Computed values

Task: estimate the rev-vdW-DF2 result for GaAl₆P₄As₃ [R3m] (+1% biaxial strain in the (11-20) plane).
Answer: calculated E_g 1.34 eV

Task: estimate the optPBE-vdW result for CaCdGe [P4/nmm].
Answer: mean atomic volume 24.4 Å³/atom

Task: estimate the r2SCAN+D3(BJ) result for YSc₂In₂N₅ [Cm] (+1.5% biaxial strain in the (001) plane).
Answer: calculated lowest direct bandgap 1.724 eV

Task: estimate the DFT-HSE06 result for GeSSe [P3̄m1] (on the lattice of HfSSe).
Answer: calculated lowest direct bandgap 1.205 eV

Q: What does SG4 give for Sr₃CdIn₂ [P4/mmm]?
A: The E_f is -0.37 eV/atom.

Task: estimate the HISS+SOC result for Al₅PAs₃Sb [R3m].
Answer: calculated lowest direct bandgap 1.617 eV

Q: What does DFT-r2SCAN give for BaBiSbO6 [P312]?
A: The calculated lowest direct bandgap is 2.445 eV.

Task: estimate the DFT-HSE06 result for magnesite (MgCO3) [R-3c] (-3% uniaxial strain along [1-100]).
Answer: calculated E_g 7.06 eV

Q: What does MS0 give for CaNiSiGe₂ [I4mm] (remark: doubtful: it includes the strain energy of another functional's geometry)?
A: The E_f is -0.39 eV/atom.

Task: estimate the SCAN0 result for AlBPSb [P3m1] (+2% biaxial strain in the (0001) plane, other dimensions held).
Answer: calculated E_g 2.11 eV

Task: estimate the DFT-PBEsol result for Zr₃C₂As [P6₃/mmc].
Answer: elastic constant C33 324.6 GPa, elastic constant C44 154.8 GPa, isotropic Poisson ratio (VRH) 0.258, longitudinal wave velocity of the polycrystalline aggregate 6.970 km/s, polycrystalline shear wave velocity 3.981 km/s and elastic-constant Debye temperature T_D 535.4 K

Task: estimate the SCAN result for Ni₂SnIn [P4/mmm].
Answer: E_f -0.03 eV/atom

Task: estimate the DFT-HSE06 result for HfTi₃Ga₄Sb₄ [I4mm].
Answer: E_f -0.35 eV/atom

Task: estimate the DFT-HSE06 result for In₂Al₂PAs₃ [P4̄m2] (+2% biaxial strain in the (110) plane).
Answer: mean atomic volume 25.4 Å³/atom

Task: estimate the DFT-r2SCAN result for YRuPO [P4/nmm].
Answer: 300 K lattice-scattering resistivity in the basal plane 32.24 uOhm cm, e-ph resistivity at room temperature (I ∥ c) 1494 uOhm cm, electron-phonon coupling constant λ 0.406 and electron mean free path at room temperature 6.059 nm

Task: estimate the r2SCAN+D3(BJ)-ATM result for MgLa₂SiO₆ [I4/m] (remark: doubtful: it includes the strain energy of another functional's geometry).
Answer: E_f -3.49 eV/atom

Q: What does DFT (LDA) give for SnZr₂Se₃Te₃ [Cm]?
A: The N(E) within ~0.2 eV of E_F is 0.302 states/eV per atom.

Q: What does optB86b-vdW give for VCuNi [P6̄m2] (on the lattice of VPtNi)?
A: The calculated E_g is 0.00 eV.

Q: What does r2SCAN+rVV10 give for In₂CdF₄ [I4/mmm] (+2.4% biaxial strain in the (001) plane)?
A: The frequency of the lowest Γ-point optical mode (negative values denote imaginary frequencies) is 58.58 cm-1.

Task: estimate the DFT-HSE06 result for BaMg₂H₆ [P4/mmm] (remark: without LO-TO splitting).
Answer: maximum zone-center phonon frequency (no LO-TO splitting) 1791 cm-1

As measured, unstrained AlN (zinc blende, F-43m) has a band gap of 5.34 eV (indirect).
Task: estimate the DFT-HSE06 result for 3C-AlN (-1% uniaxial strain along [110]).
Answer: calculated E_g 4.51 eV

Q: What does r2SCAN+rVV10 give for Al₈AsN₇ [F4̄3m] (remark: doubtful: it includes the strain energy of another functional's geometry)?
A: The formation energy referenced to the F4̄3m phases of AlAs and AlN is 270.5 meV/atom.

Task: estimate the B1WC result for AuGaSe₂ [I4̄2d].
Answer: mean atomic volume 23.8 Å³/atom

Q: What does HSEsol give for LaAu2Si2 [I4/mmm] (remark: without LO-TO splitting)?
A: The maximum zone-center phonon frequency (no LO-TO splitting) is 429 cm-1.